With ωB97X-D3(BJ), we obtain for the gas-phase ligand exchange Pt(MeCp)(CH3)3 + SiCl4 → Pt(MeCp)(CH3)2Cl + SiCl3CH3 a r(Pt–C) of the reacting bond in the first reactant of 2.05 Å, a Mayer bond order of the first reactant's reacting platinum–carbon bond of 0.95, a Pt Hirshfeld charge (first reactant) of 0.49 e, an internuclear distance of the reacting Si–Cl bond in the second reactant of 2.02 Å, a Mayer bond order in reactant 2 of the Si–Cl bond involved in the reaction of 1.25 and a Hirshfeld partial charge on the Si atom of the second reactant of 0.34 e.